{"compound": "rhombohedral carbon oxysulfide (COS)", "space_group": "No. 160", "method": "r²SCAN+D3(BJ)", "hole conductivity effective mass (directional harmonic mean) [m₀]": 3.583, "GH [GPa]": 3.98, "Young's modulus (Voigt–Reuss–Hill average) [GPa]": 10.01, "elastic stiffness constant C11 [GPa]": 10.97, "elastic stiffness constant C12 [GPa]": 4.67}
{"compound": "BaTa2Se2S4", "space_group": "Cm", "method": "DFT (PBEsol)", "hole conductivity effective mass (directional harmonic mean) [m₀]": 0.440}